Computed values

ordered TlBr0.8I0.2 in No. 12, (100) face, 6.8 Å thick film by AM05 => IP 5.27 eV
ordered In0.2Al0.8P0.8As0.2 in No. 44, (100) face, 7.9 Å thick film by HSE => IP 5.91 eV
CdSnWO6 in No. 102, (100) face, 9.7 Å thick film by r2SCAN+rVV10 => IP 7.84 eV
MgInBr3 in No. 62, (001) face, 7.6 Å thick film by DFT-LDA => IP 6.50 eV